Calculated properties

crystal & space group & system & method & remark & result \\
\hline
reaction Ru(C6H6)(chd)* → Ru(C6H6)* + chd* on Ru(0001) precovered with 7.5 CO per nm² & - & 1.59 nm² cell, chd: 1,3-cyclohexadiene & rev-vdW-DF2 & this method missed its lab check on clean surfaces' barriers; the barrier may be too high, as the path starts above the reactants' lowest state; the path may rise further; any barrier to entering the layer is left out; only an estimate, as no saddle converged & apparent activation barrier, referenced to the gas-phase reactant 0.20 eV \\
wurtzite GaN & P63mc & P on N's site next to a vacancy of N, charge +3, Cs symmetry, local vibrational mode: the highest of 3, in a phonon gap & PBEsol at r2SCAN's lattice & its lab check passed, but had no case like this & vibrational frequency in the harmonic approximation 496 1/cm \\
amorphous indium-zinc oxide (2:1 In:Zn) & - & Zn atom (bonded to 4 O at 1.91 to 2.22 Å), pristine, quenched model 3 & r2SCAN with semicore states & such values missed their lab check; a learned potential made the glass & ⁶⁷Zn quadrupole coupling C_Q (eQV_zz/h) 31.5 MHz \\
transition state of the gas-phase abstraction Cu(hfac)(vtms) + CH3 → Cu(Si(CH2)(CH3)2(CHCH2))(hfac) + CH4 & - & doublet path; hfac: hexafluoroacetylacetonate, vtms: vinyltrimethylsilane, SiC5H12 & ωB97X-D3(BJ) & - & absolute frequency of the imaginary mode 1888 1/cm; net charge of the first reactant fragment from Hirshfeld population analysis 0.00 e; summed atomic spin populations Σρ_spin of the reactant 1 fragment 0.50 \\
reaction Hf(CH3O)(MeCp)2(CH3)* → Hf(MeCp)2(CH3)* + CH3O* on Hf/N-terminated HfN(100) & - & - & rev-vdW-DF2 & this method missed its lab check & intrinsic activation energy of the surface step, from the adsorbed reactant 0.96 eV; apparent activation barrier, referenced to the gas-phase reactant -1.30 eV \\
cubic indium arsenide & F$\bar{4}$3m & $\mathrm{Co_{In}}$ defect, charge state -1, 3 unpaired electrons, free-carrier scattering neglected & HSE06 (partly with r2SCAN force constants) + T-matrix and Boltzmann transport & the same calculation in r2SCAN missed its lab check on dopants that give free carriers; the defect's scattering is probably a little low; leaves out scattering by the defect's spin or reorientation & concentration of defects at which the phonon thermal conductivity at 300 K falls by 10% 3.7e+19 per cm³; concentration of defects at which the phonon thermal conductivity at 300 K falls by 50% 5.6e+20 per cm³ \\
hydroxylated monoclinic HfO$_2$($\bar{1}$11) surface (2.3 terminal OH/nm², 2.3 bridging OH/nm²) & - & O atom (bonded to C, and to Hf of the surface) of intact adsorbed RuCpEt(CO)2, at a coverage of 0.76/nm² & HSE06 ΔSCF on r2SCAN+rVV10 geometries & its lab check passed, but had no case like this & binding energy E$_b$ of the oxygen 1s level with respect to the vacuum level of the surface without adsorbates (calibrated to one measured line) 538.77 eV; oxygen 1s core-electron binding energy shift (ΔCEBE) from the same level in the substrate 3.58 eV \\
4H-SiC & P63mc & Ga on Si's site next to interstitial C, in its lowest form at each charge & HSE & not checked against measurements & hydrostatic strain-induced shift in formation energy for charge state q = -1 at ΔV/V = -1.5%, with E$_F$ at the valence band maximum 331 meV; hydrostatic strain-induced shift in formation energy for charge state q = -1 at ΔV/V = +1.5%, with E$_F$ at the valence band maximum -324 meV; formation energy at -2% (001) biaxial strain relative to the unstrained crystal, charge state -1, Fermi level at the valence band maximum 749 meV; formation energy at +2% (001) biaxial strain relative to the unstrained crystal, charge state -1, Fermi level at the valence band maximum -947 meV; strain-induced shift in formation energy for the lowest-energy defect orientation, uniaxial stress along [100], -1% strain, q = -1, E$_F$ = E$_{VBM}$ 43 meV; strain-induced shift in formation energy for the lowest-energy defect orientation, uniaxial stress along [100], +1% strain, q = -1, E$_F$ = E$_{VBM}$ -302 meV \\
P_1 on W(211) & - & - & RPBE & not checked against measurements & energy change on adsorbing an isolated atom on the surface (negative if bound) -5.540 eV \\
cubic ZnS (F-43m) with I on 1.56% of the S sites (4.0×10²⁰ cm⁻³) & - & periodic array of neutral dopants, at the undoped r2SCAN lattice, no spin-orbit coupling & TASK on r2SCAN geometries & the same calculation in HSE06 missed its lab check & theoretical shift in bandgap energy from the undoped to the doped crystal (host-like band edges) -0.043 eV \\
alpha-alumina & - & $\mathrm{N_{O}}$-$\mathrm{Y_{Al}}$ associate, global-minimum configuration found for each charge state & DD-r2SCAN & not checked against measurements & trace of the relaxation volume tensor for q = +1, E$_F$ at the VBM 15.3 Å³; trace of the relaxation volume tensor for q = +1, E$_F$ at the CBM 23.3 Å³; linear strain dependence of the formation energy under in-plane biaxial tension on (001), defect charge +1, Fermi level pinned at the valence band edge -348 meV/%; rate of change of the formation energy with uniaxial-stress tensile strain along [100], q = +1, Fermi energy at the valence band edge, lowest value over orientations -196 meV/%; strain coefficient of the formation energy (tension positive) for uniaxial loading along [100] with free lateral relaxation, most positive over orientations, charge +1, Fermi level at E$_V$ -83 meV/% \\
1L PbSnSeTe (SnS-type, top Sn/Se, bottom Pb/Te) & - & second-lowest form kept from a search in a 2×2 cell, on the polar form's lattice, space group Cmm2 & r2SCAN+rVV10 & not checked against measurements; only roughly relaxed, and may have returned to the polar or another known form & total-energy difference E − E(polar) 1.00 meV per 4-atom cell; magnitude of the electrostatic potential step across it 0.39 V; distance between the top and bottom atomic planes 2.92 Å \\
α-AlF3(01-12) at its sixfold site & - & reaction Al* + F* + Zn(C2H5)2(g) → Al(C2H5)* + ZnF(C2H5)(g) at a top Al atom (originally bonded to 6 F), 1.92 nm² cell & rev-vdW-DF2//r2SCAN+rVV10 & not checked against measurements & ΔE$_{uptake}$ of the ligand 0.78 eV \\
interstitial O near the interface of SiO2 on the polar faces of Al0.25Ga0.75N & - & 0.4 Å into the amorphous SiO2 from interface 2, the N face, (000-1), of Al0.25Ga0.75N against SiO2, bonded to 1 N + 1 Si at charge +1, bonded to 1 Al + 1 Ga + 1 Si at charge -2 & HSE & one site in one model; this method missed its lab check & isotropic 14N hyperfine parameter at the most spin-polarized atom in charge state -1 35.7 MHz \\
interstitial O near the Si(110)/SiO$_2$ interface & - & 3.2 Å into the amorphous SiO2 from interface 1, bonded to 2 Si at charge 0, bonded to 1 H + 1 Si at charge -2 & HISS & one site in one model; one charge is only metastable; its rebonding leaves an atom further out short of a bond; the defect moves or rebonds away from this site; not converged with the cell's size; the same calculation in HSE06 missed its lab check & Fermi energy relative to the Si VBM at which charge states 0 and -2 are equally stable 1.81 eV; Fermi energy relative to the Si VBM at which charge states -1 and -2 are equally stable 1.56 eV \\
Mo(N(CH3)2)4 adsorbed on Mo(110) precovered with 9.1 CO per nm² & - & simulation cell of 1.75 nm² in the surface plane & r2SCAN+rVV10//rev-vdW-DF2 & the same calculation in rev-vdW-DF2 missed its lab check on clean surfaces; an adsorbed state may be short-lived; it binds differently on the clean surface & change in adsorbate binding energy from the clean surface (positive = weakened, negative = strengthened) 1.40 eV \\